Simulation summary

| Formula | System | Method | Remark | Result |
|---|---|---|---|---|
| amorphous In-Ga oxide (In:Ga = 1:5) | Ga atom (bonded to 6 O; 3.71 Å from the defect) at an O vacancy holding one H (charge -1; as H on metal; the missing O was bonded to 1 In and 2 Ga; nearest metals Ga at 1.7 Å, In at 1.9 Å, Ga at 2.1 Å, Ga at 3.1 Å and Ga at 3.6 Å) | r2SCAN | not checked against measurements; a learned potential made the glass; metals trap two of the electrons, and in HSE06 such forms are almost never as stable as charge +1; without the cell's charged background, about 0.2 eV higher per unit of positive charge; with the core hole its sign may differ | initial-state Ga 1s core-level shift (CLS) from the mean Ga binding energy in the defect-free film 0.07 eV; initial-state Ga 1s core-level binding energy shift relative to the same atom in the defect-free structure -0.01 eV |
| amorphous Ga-Zn oxide (Ga:Zn = 1:2) | Ga atom (bonded to 4 O; 3.93 Å from the defect) at an O vacancy holding two H (charge 0; as two H on metals; the missing O was bonded to 4 Zn; nearest metals Zn at 1.6 Å, Zn at 1.8 Å, Zn at 2.3 Å, Zn at 2.6 Å and Zn at 3.4 Å) | r2SCAN | not checked against measurements; a learned potential made the glass; with the core hole its sign may differ | initial-state Ga 1s core-level shift (CLS) from the mean Ga binding energy in the defect-free film -0.14 eV; initial-state Ga 1s core-level binding energy shift relative to the same atom in the defect-free structure 0.24 eV |
| amorphous GaZnO_x (Ga/Zn = 2/1) | Ga atom (bonded to 4 O; 3.33 Å from the defect) at interstitial H (charge -1; as a hydroxyl; nearest metals Ga at 2.5 Å, Zn at 2.5 Å, Ga at 2.5 Å, Ga at 2.7 Å and Ga at 2.8 Å) | r2SCAN | not checked against measurements; a learned potential made the glass; metals trap two of the electrons; without the cell's charged background, about 0.2 eV higher per unit of positive charge; with the core hole its sign may differ | initial-state Ga 1s core-level shift (CLS) from the mean Ga binding energy in the defect-free film -0.09 eV; initial-state Ga 1s core-level binding energy shift relative to the same atom in the defect-free structure -0.46 eV |
| amorphous In-Ga-Zn oxide (In:Ga:Zn = 1:3:2) | Ga atom (bonded to 5 O; to 4 O without the defect; 2.73 Å from the defect) at interstitial H (charge -1; as a hydroxyl; nearest metals Zn at 2.7 Å, Ga at 2.7 Å, Ga at 2.9 Å, In at 2.9 Å and Ga at 3.2 Å) | r2SCAN | not checked against measurements; a learned potential made the glass; metals trap two of the electrons, and in HSE06 such forms are almost never as stable as charge +1; without the cell's charged background, about 0.2 eV higher per unit of positive charge; with the core hole its sign may differ | initial-state Ga 1s core-level shift (CLS) from the mean Ga binding energy in the defect-free film 0.23 eV; initial-state Ga 1s core-level binding energy shift relative to the same atom in the defect-free structure -0.04 eV |
| amorphous GaZnO_x (Ga/Zn = 5/1) | Ga atom (bonded to 5 O; 3.39 Å from the defect) at an O vacancy with two H 2.7 and 4.2 Å away (charge +2; as one H on metal and a hydroxyl; the missing O was bonded to 3 Ga; the metals nearest to the vacant site are Ga at 2.0 Å, Ga at 2.1 Å, Ga at 2.4 Å, Ga at 2.8 Å and Ga at 3.4 Å) | r2SCAN | not checked against measurements; a learned potential made the glass; without the cell's charged background, about 0.2 eV higher per unit of positive charge; with the core hole its sign may differ | initial-state Ga 1s core-level shift (CLS) from the mean Ga binding energy in the defect-free film -0.37 eV; initial-state Ga 1s core-level binding energy shift relative to the same atom in the defect-free structure -0.14 eV |
| low-density a-InGaZnO₄ (ρ = 5.53 g/cm³) | Ga atom (bonded to 4 O; 3.54 Å from the defect) at an O vacancy with one H 2.6 Å away (charge -1; as H on metal; the missing O was bonded to 2 In and 1 Zn; the metals nearest to the vacant site are In at 1.5 Å, In at 1.9 Å, Zn at 3.3 Å, Zn at 3.4 Å and Zn at 3.5 Å) | r2SCAN | not checked against measurements; a learned potential made the glass; the structure isn't a minimum in HSE06; metals trap two of the electrons, and in HSE06 such forms are almost never as stable as charge +1; without the cell's charged background, about 0.2 eV higher per unit of positive charge; with the core hole its sign may differ | initial-state Ga 1s core-level shift (CLS) from the mean Ga binding energy in the defect-free film -0.36 eV; initial-state Ga 1s core-level binding energy shift relative to the same atom in the defect-free structure 0.12 eV |
| amorphous InGaO_x (In/Ga = 1/2) | Ga atom (bonded to 4 O; 3.56 Å from the defect) at interstitial H (charge -1; as a hydroxyl; nearest metals Ga at 2.4 Å, Ga at 2.5 Å, Ga at 2.7 Å, Ga at 2.8 Å and In at 3.2 Å) | r2SCAN | not checked against measurements; a learned potential made the glass; it may ionize in a larger cell; metals trap two of the electrons, and in HSE06 such forms are almost never as stable as charge +1; without the cell's charged background, about 0.2 eV higher per unit of positive charge; with the core hole its sign may differ | initial-state Ga 1s core-level shift (CLS) from the mean Ga binding energy in the defect-free film -0.21 eV; initial-state Ga 1s core-level binding energy shift relative to the same atom in the defect-free structure 0.07 eV |
| amorphous phase of In-Ga-Zn-O with 3:2:1 cation stoichiometry | Ga atom (bonded to 4 O; 3.01 Å from the defect) at an O vacancy (charge 0; the missing O was bonded to 3 In; nearest metals In at 1.7 Å, In at 2.0 Å, In at 2.3 Å, Ga at 3.0 Å and Ga at 3.5 Å) | r2SCAN | not checked against measurements; a learned potential made the glass; with the core hole its sign may differ | initial-state Ga 1s core-level shift (CLS) from the mean Ga binding energy in the defect-free film -0.35 eV; initial-state Ga 1s core-level binding energy shift relative to the same atom in the defect-free structure 0.10 eV |
| amorphous Ga-Zn oxide (Ga:Zn = 1:1) | Ga atom (bonded to 4 O; 3.14 Å from the defect) at interstitial H (charge -1; as H on metal; nearest metals Ga at 1.5 Å, Zn at 2.1 Å, Ga at 2.7 Å, Zn at 2.9 Å and Ga at 3.1 Å) | r2SCAN | not checked against measurements; a learned potential made the glass; usually not the lowest form at this charge; includes a lasting rearrangement of the glass; without the cell's charged background, about 0.2 eV higher per unit of positive charge; with the core hole its sign may differ | initial-state Ga 1s core-level shift (CLS) from the mean Ga binding energy in the defect-free film -0.17 eV; initial-state Ga 1s core-level binding energy shift relative to the same atom in the defect-free structure -0.20 eV |
| amorphous InGaO_x (In/Ga = 1/1) | Ga atom (neighbours O at 1.81, 1.86 and 1.91 Å; H at 1.54 Å; nearest metal Ga at 2.95 Å; 1.54 Å from the defect) at an O vacancy with one H 3.2 Å away (charge -1; as H on metal; the missing O was bonded to 1 In and 2 Ga; the metals nearest to the vacant site are In at 1.7 Å, Ga at 1.7 Å, Ga at 2.2 Å, Ga at 2.6 Å and Ga at 3.5 Å) | r2SCAN | not checked against measurements; a learned potential made the glass; metals trap two of the electrons, and in HSE06 such forms are almost never as stable as charge +1; includes a lasting rearrangement of the glass; without the cell's charged background, about 0.2 eV higher per unit of positive charge; with the core hole its sign may differ | initial-state Ga 1s core-level shift (CLS) from the mean Ga binding energy in the defect-free film -0.19 eV; initial-state Ga 1s core-level binding energy shift relative to the same atom in the defect-free structure 0.08 eV |
| Ga₂O₃ in the amorphous phase | Ga atom (bonded to 5 O; 2.84 Å from the defect) at interstitial H (charge -1; as a hydroxyl; nearest metals Ga at 2.5 Å, Ga at 2.5 Å, Ga at 2.8 Å, Ga at 2.9 Å and Ga at 3.1 Å) | r2SCAN | not checked against measurements; a learned potential made the glass; metals trap two of the electrons; without the cell's charged background, about 0.2 eV higher per unit of positive charge; with the core hole its sign may differ | initial-state Ga 1s core-level shift (CLS) from the mean Ga binding energy in the defect-free film -0.52 eV; initial-state Ga 1s core-level binding energy shift relative to the same atom in the defect-free structure -0.10 eV |
| amorphous phase of In-Ga-Zn-O with 1:4:1 cation stoichiometry | Ga atom (bonded to 4 O; 3.73 Å from the defect) at interstitial H (charge +1; as a hydroxyl; nearest metals Ga at 2.3 Å, Ga at 2.4 Å, Zn at 2.5 Å, Zn at 2.6 Å and Ga at 3.1 Å) | r2SCAN | not checked against measurements; a learned potential made the glass; without the cell's charged background, about 0.2 eV higher per unit of positive charge; with the core hole its sign may differ | initial-state Ga 1s core-level shift (CLS) from the mean Ga binding energy in the defect-free film 0.28 eV; initial-state Ga 1s core-level binding energy shift relative to the same atom in the defect-free structure 0.03 eV |
| amorphous phase of In-Ga-Zn-O with 2:3:1 cation stoichiometry | Ga atom (bonded to 4 O; 3.00 Å from the defect) at an O vacancy holding one H (charge +1; as H on metal; the missing O was bonded to 1 In, 2 Ga and 1 Zn; nearest metals Ga at 1.8 Å, Zn at 2.2 Å, In at 2.4 Å, Ga at 3.1 Å and Zn at 3.5 Å) | r2SCAN | not checked against measurements; a learned potential made the glass; includes a lasting rearrangement of the glass; without the cell's charged background, about 0.2 eV higher per unit of positive charge; with the core hole its sign may differ | initial-state Ga 1s core-level shift (CLS) from the mean Ga binding energy in the defect-free film 0.17 eV; initial-state Ga 1s core-level binding energy shift relative to the same atom in the defect-free structure 0.17 eV |
| amorphous In-Ga-Zn oxide (In:Ga:Zn = 5:1:3) | Ga atom (neighbours O at 1.81, 1.87, 1.87, 2.01 and 2.20 Å; nearest metal Zn at 2.82 Å), defect-free, quenched sample 6 | r2SCAN | not checked against measurements; a learned potential made the glass | initial-state Ga 1s core-level shift (CLS) from the mean Ga binding energy in the defect-free film -0.09 eV |
| amorphous InGaO_x (In/Ga = 2/1) | Ga atom (with a share of the trapped electrons; neighbours O at 1.90, 1.96, 2.02 and 2.07 Å; nearest metal In at 2.71 Å; 4.5 Å from the defect) at interstitial H (charge -1; as a hydroxyl; nearest metals Ga at 2.3 Å, Ga at 2.4 Å, In at 2.6 Å, In at 2.8 Å and Ga at 3.0 Å) | r2SCAN | not checked against measurements; a learned potential made the glass; it may ionize in a larger cell; metals trap two of the electrons, and in HSE06 such forms are almost never as stable as charge +1; includes a lasting rearrangement of the glass; without the cell's charged background, about 0.2 eV higher per unit of positive charge; with the core hole its sign may differ | initial-state Ga 1s core-level shift (CLS) from the mean Ga binding energy in the defect-free film 0.10 eV; initial-state Ga 1s core-level binding energy shift relative to the same atom in the defect-free structure 0.31 eV |
| amorphous phase of In-Ga-Zn-O with 3:1:1 cation stoichiometry | Ga atom (bonded to 5 O; 3.27 Å from the defect) at interstitial H (charge -1; as H on metal; nearest metals Zn at 1.7 Å, In at 1.8 Å, Zn at 2.8 Å, Ga at 3.1 Å and In at 3.2 Å) | r2SCAN | not checked against measurements; a learned potential made the glass; usually not the lowest form at this charge; without the cell's charged background, about 0.2 eV higher per unit of positive charge; with the core hole its sign may differ | initial-state Ga 1s core-level shift (CLS) from the mean Ga binding energy in the defect-free film -0.04 eV; initial-state Ga 1s core-level binding energy shift relative to the same atom in the defect-free structure -0.09 eV |
| amorphous InGaO_x (In/Ga = 3/1) | Ga atom (bonded to 4 O; 2.95 Å from the defect) at an O vacancy (charge +2; the missing O was bonded to 3 In; nearest metals In at 2.4 Å, In at 2.6 Å, In at 2.8 Å, In at 2.8 Å and Ga at 2.9 Å) | r2SCAN | not checked against measurements; a learned potential made the glass; without the cell's charged background, about 0.2 eV higher per unit of positive charge; with the core hole its sign may differ | initial-state Ga 1s core-level shift (CLS) from the mean Ga binding energy in the defect-free film 0.04 eV; initial-state Ga 1s core-level binding energy shift relative to the same atom in the defect-free structure -0.01 eV |
| amorphous phase of In-Ga-Zn-O with 2:1:1 cation stoichiometry | Ga atom (bonded to 4 O; 3.04 Å from the defect) at an O vacancy (charge +2; the missing O was bonded to 1 In, 2 Ga and 1 Zn; nearest metals Ga at 2.1 Å, Ga at 2.3 Å, In at 2.7 Å, Ga at 3.0 Å and Zn at 3.0 Å) | r2SCAN | not checked against measurements; a learned potential made the glass; includes a lasting rearrangement of the glass; without the cell's charged background, about 0.2 eV higher per unit of positive charge; with the core hole its sign may differ | initial-state Ga 1s core-level shift (CLS) from the mean Ga binding energy in the defect-free film 0.04 eV; initial-state Ga 1s core-level binding energy shift relative to the same atom in the defect-free structure 0.10 eV |
| amorphous phase of In-Ga-Zn-O with 1:2:1 cation stoichiometry | Ga atom (bonded to 4 O; 3.84 Å from the defect) at an O vacancy holding one H (charge +1; as H on metal; the missing O was bonded to 2 In and 1 Ga; nearest metals Ga at 1.9 Å, In at 2.3 Å, In at 2.3 Å, Zn at 3.0 Å and In at 3.7 Å) | r2SCAN | not checked against measurements; a learned potential made the glass; without the cell's charged background, about 0.2 eV higher per unit of positive charge; with the core hole its sign may differ | initial-state Ga 1s core-level shift (CLS) from the mean Ga binding energy in the defect-free film 0.25 eV; initial-state Ga 1s core-level binding energy shift relative to the same atom in the defect-free structure 0.20 eV |
| amorphous GaZnO_x (Ga/Zn = 1/5) | Ga atom (bonded to 4 O; 3.99 Å from the defect) at an O vacancy holding two H (charge 0; as two H on metals; the missing O was bonded to 4 Zn; nearest metals Zn at 2.0 Å, Zn at 2.1 Å, Zn at 2.4 Å, Zn at 2.8 Å and Zn at 2.9 Å) | r2SCAN | not checked against measurements; a learned potential made the glass; includes a lasting rearrangement of the glass; with the core hole its sign may differ | initial-state Ga 1s core-level shift (CLS) from the mean Ga binding energy in the defect-free film 0.15 eV; initial-state Ga 1s core-level binding energy shift relative to the same atom in the defect-free structure 0.11 eV |